{"compound": "product complex (PC) for the ligand exchange SiF3CH3(g) + Al(CH3)3(g) → SiF2(CH3)2(g) + Al(CH3)2F(g)", "system": "S = 0", "method": "ωB97M-V//ωB97X-D3(BJ)", "remark": "not checked against measurements", "enthalpy at 298 K relative to the separated reactants [kJ/mol]": -110.5}
{"compound": "the reaction CH3CH(CH3)OH* → CH3C(CH3)OH* + H* on Ru(0001) precovered with 1.3 PhEt per nm²", "system": "1.59 nm² cell, PhEt: ethylbenzene", "method": "harmonic transition-state theory on optB88-vdW//rev-vdW-DF2", "remark": "the same calculation in rev-vdW-DF2 missed its lab check on clean surfaces' barriers; may be too fast, as any rise to the separated fragments isn't counted", "log10 of the forward rate constant in s⁻¹ (200 °C)": 4.5, "log10 of the forward rate constant in s⁻¹ (300 °C)": 5.8, "log10 of the forward rate constant in s⁻¹ (400 °C)": 6.8}
{"compound": "interstitial O near the interface of Al2O3 on cation-terminated In0.5Ga0.5As(001)", "system": "0.7 Å into the In0.5Ga0.5As from interface 2, the lower cation-terminated (001) face of In0.5Ga0.5As against Al2O3, bonded to 1 As + 1 In at charge +2, bonded to 1 Al + 1 Ga + 1 In at charge -2", "method": "DFT-HSE06", "remark": "one site in one model", "net spin moment (charge state +1) [μB]": 1, "length of the O atom's shortest bond, to As (charge state +1) [Å]": 1.702, "intrinsic atomic orbital (IAO) charge of the O atom (charge state +1) [e]": -0.75, "largest Hirshfeld spin of one atom, on As (charge state +1) [μB]": 0.42}
{"compound": "HfN", "space_group": "Fm-3m, no. 225", "system": "P(i), kick-out geometry (lowest energy), P in the N site with the ejected N nearby, 1 N neighbours of P, host N moved off lattice positions, P source PH3, by-product H2", "method": "PBEsol on rescaled r2SCAN geometries", "remark": "not checked against measurements; the small cell strains the interstitial, raising its energy", "solution energy (without zero-point energy) [eV]": 6.29, "solution energy (with zero-point energy from r2SCAN) [eV]": 6.15}
{"compound": "SiH(GeH3)(OH)-H dissolved in H2O", "system": "reactant state, dash marks the bond to be attacked", "method": "ωB97M-V/SMD//B3LYP-D4", "Si-H Wiberg bond order (bond to the leaving group)": 0.93, "intrinsic atomic orbital charge on the central Si [e]": 0.92, "intrinsic atomic orbital charge on the leaving H [e]": -0.16, "HOMO energy [eV]": -9.682, "LUMO energy (may be a diffuse state) [eV]": 0.951}
{"compound": "ordered In0.25Al0.75P", "space_group": "P-43m, no. 215", "system": "W(i), ordered alloy", "method": "r2SCAN with HSE06 band edges", "remark": "a lower state may be missing", "lowest stable charge [e]": 0.00}
{"compound": "NH2/NH-terminated β-Si3N4(0001) (6.0 NH2 nm⁻², 6.0 NH nm⁻²)", "system": "band of the symmetric N-H stretch of weakly hydrogen-bonded NH2 bonded to Si (2 modes per cell) at the reacting site after the step N-H* + SiPh(OMe)3 → N-SiPh(OMe)2* + MeOH, slab model with a cell area of 1.5 nm²", "method": "DFT-PBEsol", "remark": "not checked against measurements; the product may have lower forms", "infrared intensity (per cell, field normal to the surface) [km/mol]": 11}
{"compound": "decomposition of TaF5* to TaF4* + F* over aluminum-terminated Al3Ta(110) with preadsorbed iodine (2.9 atoms/nm²)", "system": "periodic surface cell of 1.4 square nanometres", "method": "RPBE//rev-vdW-DF2", "remark": "an adsorbed state may be short-lived", "activation barrier from the adsorbed reactant [eV]": 0.04}
{"compound": "zinc-blende GaAs", "space_group": "F-43m, no. 216", "system": "Sn(As), within the relaxation time approximation at 300 K, 1 × 10^20 defects per cm^3, each with charge +1 and 2 unpaired electrons, no scattering by free carriers", "method": "PBEsol (partly with r2SCAN force constants) + T-matrix and Boltzmann transport", "remark": "the same calculation in r2SCAN missed its lab check on dopants that give free carriers; the defect's scattering is probably a little low; leaves out scattering by the defect's spin or reorientation; rough, as its electronic state depends on the k-points", "phonon frequency (below which 50% of the heat is carried) [THz]": 1.3, "phonon mean free path (below which 50% of the heat is carried) [nm]": 190}
{"compound": "clean (101) face of TiO2 in the anatase structure", "system": "surface Ti atom (bonded to 5 O, and to Cl of the adsorbate; 0.8 Å below the adsorbate-free surface's top heavy atom; one of 2 alike) beside intact adsorbed MoOCl4, adsorbed at a surface density of 0.86 × 10¹⁴ per cm²", "method": "PBEsol ΔSCF on r2SCAN+rVV10 geometries", "remark": "its lab check passed, but had no case like this; partly dissociated, with a bond stretched by over 18%; at best metastable, as a reacted form is lower; less sure for a transition metal in a compound", "core-level Ti 2p3/2 binding-energy shift (relative to the substrate's own line) [eV]": -0.13}
{"compound": "B atom dissolved interstitially in amorphous TiN", "system": "inserted into the largest voids, then relaxed, average over sites", "method": "PBEsol on r2SCAN geometries", "remark": "the same calculation in r2SCAN missed its lab check; a learned potential made the glass; some hops don't start from their lowest state; an estimate, as the glass settled further at some sites; single hops understate the barrier to diffusion", "solution energy at the easiest hop's saddle (against bulk B) [eV]": 1.38}
{"compound": "Mn_i (intralayer) in free-standing monolayer 2H-MoTe2", "method": "rev-vdW-DF2", "most stable charge with Fermi level in mid gap [e]": 0.00}
{"compound": "Si-centred dangling bond with C₃ back-bonds near the nitrogen-incorporated SiO2/4H-SiC polar-face interfaces", "system": "0.7 Å into the 4H-SiC from interface 1, the Si face, (0001), of 4H-SiC against nitrided SiO2, total charge 0, reaction: Si• + H2S → Si-SH + H", "method": "r2SCAN+rVV10", "remark": "one path at one site in one model; the bonds that change differ from those named; the end was held apart, and is no minimum; not checked against measurements", "reaction energy (final less initial state) [eV]": 0.17}
{"compound": "the reaction SiH2Cl2* → SiHCl2* + H* on Co/Si-terminated CoSi(100) precovered with 3.4 CH2CHCH2 per nm²", "system": "1.17 nm² cell", "method": "rev-vdW-DF2", "remark": "the layer rearranges into a higher form than its reference, and a lower one may exist", "Si-H distance in the transition state (breaking bond) [Å]": 2.62, "magnitude of the transition state's imaginary frequency (rigid slab) [cm-1]": 447, "net Bader charge on the adsorbate in the transition state [e]": -0.46, "zero-point correction to the forward barrier [eV]": -0.06}
{"compound": "the reaction Ni(tmeda)* → Ni(CH3N(CH2)CH2CH2N(CH3)CH3)* + H* on Al-terminated NiAl(100)", "system": "tmeda: tetramethylethylenediamine", "method": "RPBE//rev-vdW-DF2", "remark": "this method puts whole depositions too far uphill", "reaction energy (each species adsorbed separately) [eV]": -0.59}
{"compound": "amorphous In-Ga oxide (In:Ga = 1:2)", "system": "In atom (neighbours O at 2.16, 2.17, 2.22, 2.22, 2.26 and 2.28 Å; nearest metal Ga at 3.10 Å; 5.88 Å from the defect) at an O vacancy holding one H (charge 0; as H on metal; the missing O was bonded to 4 In; nearest metals In at 2.0 Å, In at 2.3 Å, In at 2.4 Å, Ga at 3.4 Å and Ga at 3.6 Å)", "method": "HSE06 on r2SCAN geometries", "remark": "a learned potential made the glass; it may ionize in a larger cell; this form is never the stable one in HSE06", "net s spin on the atom (in its PAW sphere) [electrons]": 0.008, "net p spin on the atom (in its PAW sphere) [electrons]": 0.001, "net d spin on the atom (in its PAW sphere) [electrons]": 0.000}
{"compound": "3C-GaP", "system": "H(i)-N(P) complex, charge 0, C3v symmetry, local vibrational mode: the 4th highest of 4", "method": "DFT-r2SCAN", "harmonic wavenumber [cm-1]": 433, "harmonic wavenumber (D in place of the defect's H) [cm-1]": 423, "harmonic wavenumber (¹⁵N in place of ¹⁴N at the defect's N) [cm-1]": 423}
{"compound": "otherwise H-covered Si(001)-2×1 with rebonded SB steps", "system": "reaction Br* + H* → HBr(g) (recombinative desorption) at two neighbouring rebonded atoms at a step's foot (Ge-Br and Ge-H), 4.73 nm² cell", "method": "RPBE//r2SCAN+rVV10", "remark": "r2SCAN+rVV10 missed its lab check on barriers; a state with two lone dangling bonds may have a lower, spin-polarized form; no saddle was found", "activation barrier [eV]": 2.06}
{"compound": "reaction cyclo[C(CH2)CCHCHCH]* → cyclo[C(CH)CCHCHCH]* + H* on Si-terminated PtSi(011) (axes b < a < c) precovered with 15.8 Si per nm²", "system": "periodic surface cell of 1.58 square nanometres", "method": "harmonic transition-state theory on rev-vdW-DF2", "remark": "this method missed its lab check on clean surfaces' barriers; the surface itself rearranges; the layer rearranges into a higher form than its reference, and a lower one may exist; the search may have missed a lower arrangement of the layer", "log10 of the forward rate constant in s⁻¹ (200 °C)": -0.5, "log10 of the forward rate constant in s⁻¹ (300 °C)": 1.9, "log10 of the forward rate constant in s⁻¹ (400 °C)": 3.6}
{"compound": "Mn at the coincidence interface of Rh(111) with N-terminated WC-type TaN(0001)", "system": "substituting on the most open Rh site, one solute atom per 1.00 nm², matched at 16:13 surface cells, rotated by 13.9°, TaN strained by 1.5% and 1.5%", "method": "DFT-r2SCAN", "remark": "not checked against measurements; an idealized interface, with no sites tried inside the TaN", "segregation energy from a substitutional site in bulk Rh (negative if bound) [eV]": -0.09}
{"compound": "clean Nb(110)", "system": "reaction WF6 → WF5* + F* (dissociative adsorption), 1.23 nm² simulation cell", "method": "r2SCAN+rVV10", "remark": "not checked against measurements; other bonds change too", "reaction energy (from the separated reactants to the product) [eV]": -5.48}
{"compound": "InP", "space_group": "F-43m, no. 216", "system": "ordered alloy with Y substituting for 1 of 8 In atoms, cell formula In7YP8, SG F-43m, charge 0, tensile axis [111], other σij = 0", "method": "RPBE", "true tensile stress (at 1% tensile strain) [GPa]": 0.78, "true tensile stress (at 2.5% tensile strain) [GPa]": 1.96, "true tensile stress (at 5% tensile strain) [GPa]": 3.84, "true tensile stress (at 7.5% tensile strain) [GPa]": 5.56, "true tensile stress (at 10% tensile strain) [GPa]": 6.97, "true tensile stress (at 12.5% tensile strain) [GPa]": 7.92}
{"compound": "HfO2", "space_group": "Pca2_1, no. 29", "system": "La(Hf)-C(O) complex, charge 0, spin 1/2, on the O site with 4 Hf at a mean 2.18 Å, about C1 symmetry, nucleus: Hf with 6 O at 2.05 to 2.17 Å and 1 C at 2.57 Å, 2.57 Å from the atom with the most spin", "method": "r2SCAN on HSE06 geometries", "remark": "the electron may be partly the host's own", "net spin on the atom (in its Voronoi cell) [electrons]": 0.066}
{"compound": "single Mg atom adsorbed at the B step edge (triangular microfacet) of Zn(0001)", "method": "transition-state theory on r2SCAN+rVV10", "remark": "this method missed its lab check on barriers", "rate per path of descending the step by a hop (25 °C) [s⁻¹]": 9.2e+10}